DFT results

Compound, Space group, Case, Theory, Remark, Result, lab value
MgCaO₂, #166, -, HSE06@PBE, -, calculated band gap 6.19 eV, -
MnPdNiAl, P4mm, "(110) surface, 4.2 Å film", PBE, -, magnetic moment 1.07 μB/atom, -
Si₃GeO₈, #143, -, PBE, -, formation energy -2.47 eV/atom, -
GeSc₂Se₃S, #44, -, PET-OMAD-S (machine-learned potential), -, highest zone-centre vibration of the computed cell 286.9 cm⁻¹; energy of mixing from GeSc2Se4 and GeSc2S4 in the I-4m2 structure 5.378 meV/atom, -
BaSe₂, #15, -, LDA, -, electron effective mass 0.14 m_e, -
Cr₄Fe₃RuN₂, #139, -, PBE, doubtful, magnetic moment 0.23 μB/atom, -
In₄AsP₃, #215, "N on the As site (N_As), 1/4 substitution", r2SCAN, -, lattice constant a 5.880 Å; mean distance from the doped site to its 4 nearest neighbours 2.236 Å; change in volume per atom -3.653 %, -
Nb3W2C2N3, P3m1, "neutral W vacancy (site 1 of 2), 40-atom cell", vdW-DF, -, density of states within about 0.4 eV of the Fermi level 0.273 states/eV per atom, -
PtAu3, C2/m, "(010) surface, 4.3 Å film", RPBE, -, density of states within about 0.2 eV of the Fermi level 0.494 states/eV per atom, -
Ga₃V₃N₈, #174, "C on the N site (C_N) (next to 3 V), 1/16 substitution", AM05, doubtful, density of states within about 0.4 eV of the Fermi level 0.127 states/eV per atom, -
FeB (001) surface, #62, film 5.9 angstroms in thickness, PBE, -, work function 4.71 eV, FeB (Pnma): work function 3.6 eV
monoclinic TiO (100) surface, -, film 9.7 angstroms in thickness, PBEsol, -, density of states within about 0.2 eV of the Fermi level 0.510 states/eV per atom, -
CoNiPtSi₆, #44, -, SevenNet-l3i5 (machine-learned potential), -, shear modulus (Hill average) 24.63 GPa; Young's modulus (Hill average) 70.06 GPa; highest zone-centre vibration of the computed cell 360.8 cm⁻¹; energy of mixing from CoNi2Si6 and CoPt2Si6 in the Immm structure 11.20 meV/atom, -
SnSi₅C₄Ge₂, #1, "neutral interstitial Si (Siᵢ), 24-atom simulation cell, with respect to the elemental phases", rev-vdW-DF2, -, formation energy 3.26 eV, -
AlGaN₂ (101̄0) surface, #166, film 3.4 angstroms in thickness, PBE, -, electron affinity 4.89 eV, -
Cu7Ni, Fm-3m, -, PBE, -, density of states within about 0.4 eV of the Fermi level 0.368 states/eV per atom, -